Computed values

| crystal | case | method | remark | distance from Mg to Si (the nearest Si) [Å] | stretching force constant between Mg and Si (the nearest Si) [eV/Å²] | distance from Mg to Si (the 2nd to 4th nearest Si) [Å] | stretching force constant between Mg and Si (the 2nd to 4th nearest Si) [eV/Å²] |
|---|---|---|---|---|---|---|---|
| zinc-blende GeSi | Ge-site Mg, ordered model, neutral, 2 unpaired electrons | hybrid DFT (HSE06) | rough, as its electronic state depends on the k-points | 2.54 | 5.6 | 2.56 | 4.3 |